DFT results

DFT (r2SCAN) predicts that CaPt3AuB in P6/mmm, no. 191 has an E_f of -0.75 eV/atom.

r2SCAN+rVV10 predicts that P2N7H12Cl in P-1, no. 2 has an E_f of -0.51 eV/atom.

DFT (r2SCAN) gives K2Tl2OsO6 in C2/m, no. 12 an E_f of -1.24 eV/atom.

DFT (r2SCAN) predicts that Y6As2P3S in C2/m, no. 12 has an E_f of -1.96 eV/atom.

DFT (r2SCAN) gives MgRu2Al10 in Cmcm, no. 63 an E_f of -0.37 eV/atom.

r2SCAN+rVV10 predicts that Rb3Sc2PuS6 in C2/m, no. 12 has an E_f of -1.99 eV/atom.

r2SCAN+U gives Ba4Nd2Cu2O9 in P-4n2, no. 118 an E_f of -2.69 eV/atom.

r2SCAN+rVV10 predicts that C2H10N2OS3W in P21/c has an E_f of -0.47 eV/atom.

DFT (r2SCAN) gives NaCu2CmF8 in I422, no. 97 an E_f of -2.85 eV/atom.

DFT (r2SCAN) predicts that Y2WMnSi2C in Cm, no. 8 has an E_f of -0.60 eV/atom.

r2SCAN+U gives La2CuFeO6 in C2/m an E_f of -2.60 eV/atom.

DFT (r2SCAN) gives Ba5AgIn4 in P4/mmm an E_f of -0.46 eV/atom.

DFT (r2SCAN) gives Nd(SeO3)Cl in Pnma an E_f of -2.19 eV/atom.

DFT (r2SCAN) predicts that BaPtV2O8 in P-3, no. 147 has an E_f of -2.28 eV/atom.

DFT (r2SCAN) gives Hf3NbN in Pm-3m, no. 221 an E_f of -0.77 eV/atom.

DFT (r2SCAN) gives Ca2Ag2Zn3 in C2/m, no. 12 an E_f of -0.26 eV/atom.

DFT (r2SCAN) predicts that Cu2PSe3 in Imm2, no. 44 has an E_f of -0.15 eV/atom.

DFT (r2SCAN) gives Ir2SnSi2 in I4/mmm, no. 139 an E_f of -0.46 eV/atom.

DFT (r2SCAN) predicts that ScHfFeCu in P4mm, no. 99 has an E_f of -0.13 eV/atom.

DFT (r2SCAN) predicts that Li3Sc3ZrSe8 in R-3m, no. 166 has an E_f of -1.78 eV/atom.

DFT (r2SCAN) predicts that La3Mg7Rh4 in C2/m has an E_f of -0.47 eV/atom.

DFT (r2SCAN) gives Pa2GeSbH2 in P-3m1 an E_f of -0.61 eV/atom.

DFT (r2SCAN) predicts that MgIrIn2 in Cmcm, no. 63 has an E_f of -0.32 eV/atom.

r2SCAN+U gives Ba8CoTi3Si8O32 in P4, no. 75 an E_f of -3.19 eV/atom.

r2SCAN+rVV10 gives ordered Ca3Sb1.5P0.5 in P21/c, no. 14 an E_f of -1.19 eV/atom.

DFT (r2SCAN) predicts that MgAg6Zn5 in Immm, no. 71 has an E_f of -0.07 eV/atom.

r2SCAN+rVV10 gives Cs2CuScCl6 in Fm-3m an E_f of -2.13 eV/atom.

DFT (r2SCAN) gives ScMgSn in Pnma, no. 62 an E_f of -0.48 eV/atom.

DFT (r2SCAN) gives Pt2RhSb in P4/mmm an E_f of -0.22 eV/atom.

DFT (r2SCAN) gives V4MnRu5 in P4/mmm, no. 123 an E_f of -0.32 eV/atom.

DFT (r2SCAN) predicts that PuZn3P3 in Cmcm, no. 63 has an E_f of -0.68 eV/atom.

DFT (r2SCAN) gives LaCo2Ga5 in Immm, no. 71 an E_f of -0.41 eV/atom.